First-principles data

compound	symmetry	system	functional	remark	result
Sr-Ag-Al compound SrAg2Al5	Immm	Cd_Ag, 1 in 8	BEEF-vdW	-	density of states within about 0.4 eV of the Fermi energy 0.308 states/eV per atom
Cs2CaSe2 (cesium calcium selenide)	C2/c	As_Se, 1 in 12	DFT (r2SCAN)	doubtful: two programs disagree under PBEsol	highest spin magnetic moment among all atomic sites 0.558 μ_B
Co-Pt-Al compound Co2PtAl3	P4/mmm	(101) facet, 10.7 Å film	optB86b-vdW	-	density of states within about 0.2 eV of the Fermi energy 0.536 states/eV per atom
Al4In3P2As5	Cm	-	DFT (r2SCAN)	-	polycrystalline transverse sound velocity 3.004 km s⁻¹; Debye temperature (elastic) 343.2 K
CaZn2GaSi (calcium zinc gallium silicide)	I-4m2	Pb_Ga, 1 in 5	DFT (r2SCAN)	-	a-axis lattice constant 4.120 angstrom; unit-cell edge length c 11.12 angstrom; mean dopant–neighbour distance over the 8 closest atoms 2.878 angstrom; volumetric strain based on volume per atom 3.743 %
AuN2Te	P-1	-	PET-OMat-S+D3(BJ) (machine-learned potential)	-	Hill-averaged shear modulus GH 3.99 GPa; Young's modulus E in the Hill approximation 10.48 GPa; Hill-averaged Poisson ratio 0.313
Ta3VW2	P4/mmm	(110) surface, 9.0 Å film	SOGGA	-	E_vac − EF 4.84 eV
Ca-Zn-In compound Ca5ZnIn4	-	(110) surface slab, about 8 Å thick, with Al for the outermost In	DFT (PBEsol)	-	density of states within about 0.2 eV of the Fermi energy 0.781 states/eV per atom
CePdP (cerium palladium phosphide)	P63/mmc	B_P, 1 in 8	DFT (PBEsol)	-	density of states within about 0.4 eV of the Fermi energy 2.648 states/eV per atom; total magnetization of the cell 5.915 μ_B; highest spin magnetic moment among all atomic sites 0.674 μ_B
MgAg3Zn3	P63/m	(10-10) surface, 13.0 Å film	DFT (r2SCAN)	-	computed VBM–CBM gap 0.00 eV
GaS2 (gallium sulfide)	P-1	-	r2SCAN+D3(BJ)	-	average electron effective mass 0.40 m₀
Ti-Ta-Fe compound TiTa2Fe3	P4/mmm	Cu_Fe (14-fold site), 1 in 12	DFT (PBEsol)	-	density of states within about 0.4 eV of the Fermi energy 0.824 states/eV per atom; DOS spin polarization near EF 44.14 %; total magnetization of the cell 5.818 μ_B; highest spin magnetic moment among all atomic sites 1.068 μ_B